With transition-state theory on rev-vdW-DF2//r²SCAN+rVV10, we obtain for the reaction MoCl5 → MoCl4* + Cl* at a full inhibitor layer of CF3C2H4SH (bound by CF3C2H4SH → C3H4SF3* + ½ H2; 6.1 per nm²) on W (110), bare (at a gas pressure of 10 Pa, in a 1.48 nm² simulation cell) (remark: not checked against measurements; an inhibitor lifts off the surface, over an unknown barrier; from a constrained structure, not a true saddle; includes a rearrangement of the surface; the inhibitors move aside, over an unknown barrier; the top may be a constrained point on the way into the layer; with estimated vibrations) an Arrhenius activation energy E_a with the adsorbed state as initial state, T = 400 °C of 3.80 eV, a common logarithm of the forward reaction rate coefficient (per second, from the adsorbed state) at 400 °C of -16.7 and a log10 of the fraction of impinging molecules that react at 400 °C of -32.5.
With transition-state theory on optB88-vdW//r²SCAN+rVV10, we obtain for the reaction O-H* + InMe3 → O-InMe2* + CH4 (InMe3 = trimethylindium) at a full inhibitor layer of aniline (bound by aniline + OH* → C6H6N* + H2O; 4.2 per nm²), less one molecule per cell, on amorphous HfO2 with 6.7 OH per nm² (1.19 nm² cell, gas at 10 Pa) (remark: not checked against measurements; one patch of a glass that a learned potential made; with estimated vibrations) an Arrhenius activation energy E_a with the adsorbed state as initial state, T = 250 °C of 0.41 eV, a common logarithm of the forward reaction rate coefficient (per second, from the adsorbed state) at 250 °C of 5.6, a log10 of the rate constant of the reverse reaction in s⁻¹ at 250 °C of -6.4, an activation energy from the local Arrhenius slope for gaseous product desorption at 250 °C of 0.14 eV, a decadic logarithm of the rate constant for release of the gaseous product from the surface in s⁻¹ at 250 °C of 11.6 and a log10 of the fraction of impinging molecules that react at 250 °C of -3.3.
Calculations on the reaction Mo(cht)(CO)3 → C10H7MoO3* + H* (by C-H scission, on the surface's metal atoms; Mo(cht)(CO)3 = tricarbonyl(cycloheptatriene)molybdenum) at a full inhibitor layer of aniline (bound by aniline → C6H6N* + ½ H2; 4.5 per nm²) on clean TiN (100) facet (at a gas pressure of 10 Pa, in a 1.78 nm² simulation cell) with transition-state theory on r²SCAN+rVV10 (remark: not checked against measurements; from a constrained structure, not a true saddle; other bonds change too; with estimated vibrations) yield an Arrhenius activation energy E_a with the adsorbed state as initial state, T = 250 °C of 4.37 eV, a lg(A/s⁻¹) for the forward reaction of the adsorbed reactant, T = 250 °C of 10.8, a common logarithm of the forward reaction rate coefficient (per second, from the adsorbed state) at 250 °C of -31.2 and a log10 of the fraction of impinging molecules that react at 250 °C of -45.3.
Calculations on the reaction Ru(EtCp)2 → C14H17Ru* + H* (by C-H scission; Ru(EtCp)2 = bis(ethylcyclopentadienyl)ruthenium) on Cu (100), bare (at a gas pressure of 10 Pa, in a 1.01 nm² simulation cell) with transition-state theory on rev-vdW-DF2//r²SCAN+rVV10 (remark: this method missed its lab check on sticking probabilities; crowded by its periodic images) yield an Arrhenius activation energy E_a with the adsorbed state as initial state, T = 250 °C of 0.98 eV and a common logarithm of the forward reaction rate coefficient (per second, from the adsorbed state) at 250 °C of 3.1.
Calculations on the reaction HfCl4 → HfCl4* (between the inhibitors) at a full inhibitor layer of butyltrihydroxysilane (bound by Si(nBu)(OH)3 → SiC4H11O3* + ½ H2; 5.1 per nm²), less one molecule per cell, on Ru (0001), bare (at a gas pressure of 10 Pa, in a 1.57 nm² simulation cell) with transition-state theory on rev-vdW-DF2//r²SCAN+rVV10 (remark: not checked against measurements; from a constrained structure, not a true saddle; the reference layer relaxed to a lower form; the top may be a constrained point on the way into the layer; with estimated vibrations) yield an Arrhenius activation energy E_a with the adsorbed state as initial state, T = 250 °C of 0.93 eV, a common logarithm of the forward reaction rate coefficient (per second, from the adsorbed state) at 250 °C of 3.4, a log10 of the rate constant of the reverse reaction in s⁻¹ at 250 °C of -5.9 and a log10 of the fraction of impinging molecules that react at 250 °C of -10.8.
With transition-state theory on r²SCAN+rVV10, we obtain for the reaction OH* + Si(OH)(OtBu)3 → C12H27O4Si* + H2O (Si(OH)(OtBu)3 = tris(tert-butoxy)(hydroxy)silane) at a full inhibitor layer of (dimethylamino)trimethylsilane (bound by SiMe3(NMe2) + H* → SiC3H9* + C2H7N; 2.8 per nm²) on a-SiO2 (4.1 OH/nm²) (at a gas pressure of 10 Pa, in a 1.45 nm² simulation cell) (remark: not checked against measurements; one patch of a glass that a learned potential made; the slab has a lower form; with estimated vibrations) an Arrhenius activation energy E_a with the adsorbed state as initial state, T = 250 °C of 2.71 eV, a lg(A/s⁻¹) for the forward reaction of the adsorbed reactant, T = 250 °C of 12.6, a common logarithm of the forward reaction rate coefficient (per second, from the adsorbed state) at 250 °C of -13.5 and a log10 of the fraction of impinging molecules that react at 250 °C of -27.2.